r2SCAN+rVV10 run on Cs3LiS6Th2 (C2/m, No. 12) finished: average volume per atom = 30.4 Å³/atom
DFT-r2SCAN run on O8RbSe2Tl (R-3, No. 148) finished: average volume per atom = 16.3 Å³/atom
DFT-r2SCAN run on NbPd2Sn2Y (Pmn2_1, No. 31) finished: average volume per atom = 21.8 Å³/atom
r2SCAN+U run on Ba2NiO6Ta (Fm-3m, No. 225) finished: average volume per atom = 13.1 Å³/atom
DFT-r2SCAN run on F8NpSrTl2 (Pmmm, No. 47) finished: average volume per atom = 17.9 Å³/atom
r2SCAN+rVV10 run on CCoLa4 (P2/m, No. 10) finished: average volume per atom = 28.9 Å³/atom
DFT-r2SCAN run on CaCo2PtSi2 (Imma, No. 74) finished: average volume per atom = 14.4 Å³/atom
r2SCAN+U run on MgFeAlO4 (P4122) finished: average volume per atom = 10.0 Å³/atom
DFT-r2SCAN run on Ba3AgZn2 (P4/mmm) finished: average volume per atom = 34.1 Å³/atom
r2SCAN+rVV10 run on Si(NH3)2F4·2NH3 (Cmce) finished: average volume per atom = 8.5 Å³/atom
DFT-r2SCAN run on Hf10MnSb5 (I422, No. 97) finished: average volume per atom = 21.0 Å³/atom
r2SCAN+rVV10 run on Cl8Cs2Hf (C2/m, No. 12) finished: average volume per atom = 32.6 Å³/atom
r2SCAN+rVV10 run on YBi3S6 (P21/m) finished: average volume per atom = 25.1 Å³/atom
DFT-r2SCAN run on Ag2Ca8Si (Cm, No. 8) finished: average volume per atom = 33.7 Å³/atom
DFT-r2SCAN run on Co3Hf2Si4 (Pbcn, No. 60) finished: average volume per atom = 13.0 Å³/atom
r2SCAN+U run on Tl3CaNi2F9 (P-3m1) finished: average volume per atom = 14.8 Å³/atom